Calculated properties

When neutral F in an interstitial position in rhombohedral lithium niobate (space group R3c) (supercell size: 40 atoms, reference: pure elements) is calculated with HSE06 (remark: doubtful: it includes the strain energy of another functional's geometry), the formation enthalpy is 0.62 eV. When Pt substituting for Ir in BaIr2Ga9 (space group P6/mmm) (1 in 4) is calculated with r²SCAN, the DOS near EF (about ±0.4 eV) is 0.177 states/eV per atom. When Be substituting for Al in CuAl2O4 (space group I41/amd) (1 in 8) is calculated with GGA-PBEsol, the ΔE_sub is 3.38 eV. When HfIn4Pd5 (space group P4/mmm) is calculated with r2SCAN+SOC, the calculated Eg is 0.00 eV.